Calculated properties

formula & space group & functional & remark & result & experimental value \\
\hline
La2CuO4 & Cmce & r2SCAN meta-GGA & - & bulk modulus K 135 GPa & bulk modulus = 135 GPa (orthorhombic, powder, neutron diffraction) \\
BiSbSe$_{3}$ & P2$_{1}$/m & HSE06 hybrid DFT & - & theoretical E$_{gap}$ 0.75 eV & - \\
HfBeB$_{2}$ & Pnma & r2SCAN meta-GGA & - & calculated density 8.72 g cm⁻³; E$_{hull}$ (compound itself excluded from the hull) 403 meV atom⁻¹; cohesive energy per atom 6.04 eV per atom; density of states at the Fermi level 0.17 per eV per atom & - \\
CrAs(11$\bar{2}$4) & P6$_{3}$/mmc & r2SCAN meta-GGA & - & work function Φ 4.59 eV & - \\
MnWSiS$_{6}$ & P2$_{1}$/m & r²SCAN+rVV10 & - & site magnetic moment (max.) 2.83 μ_B; spontaneous magnetization 0.00 T; energetic preference for ferromagnetism over the lowest-lying alternative ordering -25 meV per magnetic atom & - \\
NiAs-type CoSe & P6$_{3}$/mmc & r²SCAN+rVV10 & - & heat of formation -0.24 eV per atom & formation enthalpy = -14.6 kcal/mol, or -0.317 eV/atom (298 K) \\
VFe$_{2}$B$_{4}$ & Immm & r2SCAN meta-GGA & - & calculated density 6.13 g cm⁻³; cohesive energy per atom 6.01 eV per atom; density of states at the Fermi level 0.379 per eV per atom & - \\
Rb$_{3}$SbTe$_{4}$(110) & Pnma & r²SCAN+rVV10 & perhaps lowered by a distortion & γ$_{surf}$ 0.28 J/m^2 & - \\